{"formula": "sodium thioarsenate", "sg": "P-421c, no. 114", "xc": "r²SCAN", "hole mass (in the ab plane) [m_e]": 1.6, "hole mass (along c) [m_e]": 1.3}
{"formula": "lithium plutonium selenide (Li2PuSe3)", "sg": "C2/m, no. 12", "xc": "r²SCAN", "hole mass (along b) [m_e]": 0.79, "hole mass (along a) [m_e]": 5.5, "hole mass (normal to the ab plane) [m_e]": 46}
{"formula": "PbIn2I2Br2", "sg": "C2/m, no. 12", "xc": "r2SCAN+rVV10", "hole mass (at 11° from the normal to the bc plane) [m_e]": 0.26, "hole mass (along b) [m_e]": 2.6, "hole mass (at 11° from c) [m_e]": 3.0}
{"formula": "C3H5NO", "sg": "P21/c, no. 14", "xc": "r2SCAN+rVV10", "hole mass (along b) [m_e]": 13, "hole mass (at 14° from c) [m_e]": 14, "hole mass (at 14° from the normal to the bc plane) [m_e]": 27}
{"formula": "calcium silver bismuth selenide (CaAgBiSe3)", "sg": "P21/m, no. 11", "xc": "r2SCAN+rVV10", "hole mass (along b) [m_e]": 0.39, "hole mass (along a) [m_e]": 4.2}
{"formula": "Tl2BiCuCl6", "sg": "I4mm", "xc": "r2SCAN+rVV10", "hole mass (in the ab plane) [m_e]": 0.54, "hole mass (along c) [m_e]": 0.64}
{"formula": "phosphorus trioxide", "sg": "P21, no. 4", "xc": "r2SCAN+rVV10", "hole mass (at 16° from [10−1]) [m_e]": 0.62, "hole mass (along b) [m_e]": 0.91, "hole mass (at 15° from [101]) [m_e]": 2.9}
{"formula": "calcium iron molybdenum oxide (Ca2FeMoO6)", "sg": "C2/m, no. 12", "xc": "r2SCAN+U", "hole mass (along b) [m_e]": 1.4}
{"formula": "potassium niobium chloride (K2Nb3Cl9)", "sg": "C2/m, no. 12", "xc": "r2SCAN+rVV10", "hole mass (at 15° from the normal to the bc plane) [m_e]": 5.8, "hole mass (along b) [m_e]": 7.0, "hole mass (at 15° from c) [m_e]": 19}
{"formula": "lead uranium tantalum sulfide (PbUTaS6)", "sg": "P-31c, no. 163", "xc": "r2SCAN+rVV10", "hole mass (in the ab plane) [m_e]": 0.50, "hole mass (along c) [m_e]": 0.41}
{"formula": "Y3(BO3)S3", "sg": "P-1, no. 2", "xc": "r²SCAN", "hole mass (at 11° from [101]) [m_e]": 0.61, "hole mass (at 30° from a) [m_e]": 1.2, "hole mass (at 2° from b) [m_e]": 3.9}
{"formula": "rubidium neptunium fluoride (Rb2NpF7)", "sg": "C2/c, no. 15", "xc": "r²SCAN", "hole mass (at 2° from c) [m_e]": 25}
{"formula": "Ca3Si2P4", "sg": "P21/c, no. 14", "xc": "r²SCAN", "hole mass (along b) [m_e]": 0.57, "hole mass (at 23° from the normal to the bc plane) [m_e]": 0.69, "hole mass (at 23° from c) [m_e]": 1.3}
{"formula": "cesium gold tin selenide (CsAuSnSe3)", "sg": "C2/m, no. 12", "xc": "r2SCAN+rVV10", "hole mass (along b) [m_e]": 0.34, "hole mass (at 9° from the normal to the bc plane) [m_e]": 3.6, "hole mass (at 9° from c) [m_e]": 9.5}
{"formula": "PbBiS2Br", "sg": "P21/m, no. 11", "xc": "r2SCAN+rVV10", "hole mass (along b) [m_e]": 0.49, "hole mass (at 9° from c) [m_e]": 1.3, "hole mass (at 9° from the normal to the bc plane) [m_e]": 2.3}
{"formula": "cesium potassium zinc fluoride (Cs2KZn2F7)", "sg": "I4/mmm, no. 139", "xc": "r²SCAN", "hole mass (in the ab plane) [m_e]": 2.2}
{"formula": "SrAg2F6", "sg": "P21/m", "xc": "r²SCAN", "hole mass (at 11° from the normal to the bc plane) [m_e]": 5.2, "hole mass (along b) [m_e]": 20, "hole mass (at 11° from c) [m_e]": 26}
{"formula": "K3Gd(BO3)2", "sg": "Pnnm, no. 58", "xc": "r²SCAN", "hole mass (along c) [m_e]": 1.6, "hole mass (along b) [m_e]": 1.8, "hole mass (along a) [m_e]": 11}
{"formula": "YbOBr", "sg": "P4/nmm", "xc": "r2SCAN+rVV10", "hole mass (in the ab plane) [m_e]": 1.6, "hole mass (along c) [m_e]": 9.7}
{"formula": "Pa2OBr8", "sg": "Immm", "xc": "r2SCAN+rVV10", "hole mass (along c) [m_e]": 2.8, "hole mass (along b) [m_e]": 3.3, "hole mass (along a) [m_e]": 4.2}
{"formula": "CuInTeO6", "sg": "P42nm, no. 102", "xc": "r²SCAN", "hole mass (in the ab plane) [m_e]": 1.9, "hole mass (along c) [m_e]": 2.3}
{"formula": "TlFeMo2O8", "sg": "P-3m1", "xc": "r2SCAN+U", "hole mass (in the ab plane) [m_e]": 7.5, "hole mass (along c) [m_e]": 1.9}
{"formula": "CaB4S7", "sg": "Pmn21, no. 31", "xc": "r²SCAN", "hole mass (along c) [m_e]": 1.4, "hole mass (along b) [m_e]": 2.2, "hole mass (along a) [m_e]": 2.8}
{"formula": "Ca10AlTi8TaSi10O50", "sg": "P-1, no. 2", "xc": "r²SCAN", "hole mass (at 12° from [110]) [m_e]": 1.9, "hole mass (at 8° from [1−10]) [m_e]": 3.6}
{"formula": "CuCoAs2O7", "sg": "P1", "xc": "r2SCAN+U", "hole mass (at 8° from [011]) [m_e]": 5.9, "hole mass (at 6° from [01−1]) [m_e]": 9.2, "hole mass (at 7° from the normal to the bc plane) [m_e]": 39}
{"formula": "C15H8Br2O3", "sg": "P-1, no. 2", "xc": "r2SCAN+rVV10", "hole mass (at 12° from the normal to the ab plane) [m_e]": 2.9, "hole mass (at 24° from the normal to the bc plane) [m_e]": 6.7, "hole mass (at 19° from b) [m_e]": 34}
{"formula": "TlHgBr2F", "sg": "P21/m", "xc": "r2SCAN+rVV10", "hole mass (at 5° from c) [m_e]": 1.5, "hole mass (along b) [m_e]": 2.3, "hole mass (at 5° from the normal to the bc plane) [m_e]": 4.7}
{"formula": "Y5O4F7", "sg": "C2, no. 5", "xc": "r²SCAN", "hole mass (along b) [m_e]": 0.75, "hole mass (along c) [m_e]": 17}
{"formula": "ytterbium cobalt rhodium oxide (Yb2CoRhO6)", "sg": "C2/m, no. 12", "xc": "r2SCAN+U", "hole mass (at 6° from the normal to the bc plane) [m_e]": 2.6, "hole mass (along b) [m_e]": 6.6, "hole mass (at 6° from c) [m_e]": 14}
{"formula": "olivine cobalt(III) phosphate", "xc": "r2SCAN+U", "hole mass (along b) [m_e]": 3.0, "hole mass (along a) [m_e]": 10, "hole mass (along c) [m_e]": 14}
{"formula": "Na2TeO3", "sg": "P21/c", "xc": "r²SCAN", "hole mass (at 4° from a) [m_e]": 0.96, "hole mass (along b) [m_e]": 1.4, "hole mass (at 4° from the normal to the ab plane) [m_e]": 1.5}
{"formula": "C8H13N2O5P", "sg": "Pc, no. 7", "xc": "r2SCAN+rVV10", "hole mass (at 8° from a) [m_e]": 2.7, "hole mass (at 8° from the normal to the ab plane) [m_e]": 12, "hole mass (along b) [m_e]": 22}